Computed values

Q: What does r²SCAN+rVV10 give for Fm-3m KBr(110) on Ibam Ba2ZnAs2(010)?
A: The ideal work of separation (W_sep) is 0.338 J m-2, the shortest nearest-neighbor distance across the interface is 3.32 Å and the dipole-induced potential shift at the interface is -0.324 eV.

Q: What does r²SCAN+rVV10 with HSE06 band edges give for a rhombohedral CaSnF6(01-12)/hexagonal InGaO3(0001) junction?
A: The valence band offset Ev(film) − Ev(substrate) is -3.99 eV and the conduction band offset Ec(film) − Ec(substrate) is 0.684 eV.

Q: What does r²SCAN+rVV10 with HSE06 band edges give for a cubic potassium magnesium fluoride (100)/cubic copper tantalum selenide (100) junction?
A: The valence band offset Ev(film) − Ev(substrate) is -4.00 eV and the conduction band offset Ec(film) − Ec(substrate) is 3.40 eV.

Task: estimate the r²SCAN with HSE06's edges result for CaCdHf2O6 (R-3) (partner: Ru(0001)).
Answer: n-type Schottky barrier height with Ru(0001) (r2SCAN with HSE06 band edges) 3.16 eV and Schottky barrier height for holes φBp against ruthenium (0001), calculated with r2SCAN and HSE06 band-edge positions 2.10 eV

Task: estimate the r²SCAN result for a (0 0 1)-oriented surface of HfNi4Be2Si2 (P4/mmm) (spin-unpolarized).
Answer: surface formation energy 2.19 J m-2

As measured, C on Si has a Schottky barrier for electrons of 0.52 eV (single crystal, graphene contact on flat n-type Si, zero bias, ideality factor 3.9, interfacial insulating layer likely, Richardson plot).
Task: estimate the r²SCAN+rVV10 with HSE06 band edges result for a cubic silicon(111)/cubic carbon(111) junction.
Answer: conduction band offset Ec(film) − Ec(substrate) -3.25 eV

Q: What does r²SCAN give for TaW4 (C2/m)?
A: The volume is 16.2 Å³ per atom.

Q: What does r²SCAN+rVV10 give for B1 magnesium oxide (100) deposited on tetragonal AlInP2(001) [zincblende (100)], fit 3?
A: The ideal work of separation (W_sep) is 0.701 J m-2, the shortest nearest-neighbor distance across the interface is 2.26 Å and the dipole-induced potential shift at the interface is -1.24 eV.

Q: What does r²SCAN+rVV10 give for Ta4CN (P21/c)?
A: The mass per unit volume is 15.47 g/cm^3, the energy above the lowest-energy combination of other phases is 26 meV per atom, the E_coh is 8.53 eV per atom and the electronic DOS g(EF) is 0.33 per eV per atom.

Q: What does r²SCAN+rVV10 give for titanium dioxide (101) [I41/amd] deposited on orthorhombic CsS(101)?
A: The ideal work of separation (W_sep) is 0.668 J m-2, the shortest nearest-neighbor distance across the interface is 2.53 Å and the dipole-induced potential shift at the interface is 3.67 eV.

Task: estimate the r²SCAN+rVV10 result for B2 TmTl(100) deposited on cubic barium zirconate (100).
Answer: shortest nearest-neighbor distance across the interface 2.26 Å and dipole-induced potential shift at the interface 1.40 eV

Task: estimate the r²SCAN+rVV10 result for Ba4N2Br (R-3m).
Answer: volume 31.4 Å³ per atom

When ZnS (zincblende, F-43m) is measured, the bulk modulus is 77.6 GPa.
Q: What does r²SCAN give for 4H-ZnS (P63mc)?
A: The K0 is 78 GPa.

Q: What does r²SCAN+rVV10 give for Im-3m Fe(100) on P4/nmm PbClF(001) (remark: this method failed a lab check: work of separation)?
A: The ideal work of separation (W_sep) is 0.600 J m-2.

Task: estimate the HSE06 with r²SCAN's spin-orbit shift result for monolayer molybdenum trioxide stacked on monolayer copper tungsten sulfide (remark: unreliable, as it has next to no gap).
Answer: calculated band gap Eg of the bottom layer 2.48 eV and calculated band gap Eg of the top layer 3.04 eV

Task: estimate the r²SCAN+rVV10 result for rhombohedral alumina(0001) deposited on high-temperature barium metasilicate (001).
Answer: ideal work of separation (W_sep) 1.84 J m-2, shortest nearest-neighbor distance across the interface 1.77 Å and dipole-induced potential shift at the interface 0.843 eV

Task: estimate the r²SCAN+rVV10 with HSE06 band edges result for F-43m ZnS(110) on Pbam Bi2Al4O9(001).
Answer: valence band offset Ev(film) − Ev(substrate) 0.990 eV and conduction band offset Ec(film) − Ec(substrate) 0.534 eV

Q: What does HSE give for CsLaO2 (R-3m)?
A: The calculated band gap is 3.98 eV.

Q: What does r²SCAN give for a (2 2 1)-oriented surface of ZrNi2Be3 (Cmmm) (spin-unpolarized)?
A: The surface formation energy is 2.49 J m-2.

Q: What does r²SCAN+rVV10 give for cubic gallium arsenide (111)B deposited on rhombohedral alumina(0001)?
A: The ideal work of separation (W_sep) is 1.41 J m-2, the shortest nearest-neighbor distance across the interface is 1.90 Å and the dipole-induced potential shift at the interface is 0.453 eV.

Q: What does r²SCAN give for an amorphous SiO2/HfO2 gate stack with 75% Cs–25% B oxide dipole layer (remark: a learned potential made the glass)?
A: The increase in stack thickness is 3.53 Å and the per-cation energy referenced to the corresponding crystalline oxide is -1.52 eV.

Q: What does r²SCAN+rVV10 give for cubic calcium telluride (100) deposited on cubic LuNiSb(100)?
A: The ideal work of separation (W_sep) is 1.61 J m-2, the shortest nearest-neighbor distance across the interface is 2.68 Å and the dipole-induced potential shift at the interface is -0.770 eV.

Q: What does r²SCAN+rVV10 give for tetragonal Mo3B2(100) deposited on B3 beryllium telluride (110)?
A: The shortest nearest-neighbor distance across the interface is 1.92 Å and the dipole-induced potential shift at the interface is -0.797 eV.

Q: What does HSE06+SOC give for the Si1−xGex (x = 0.9375)/Si1−xGex (x = 0.1875) heterojunction, (001) orientation, at the in-plane lattice constant of Si0.375Ge0.625?
A: The conduction band offset Ec(second layer) − Ec(first layer) is -0.571 eV, the valence band offset Ev(first layer) − Ev(second layer) is 0.568 eV, the calculated band gap Eg of the first layer is 0.769 eV and the calculated band gap Eg of the second layer is 0.766 eV.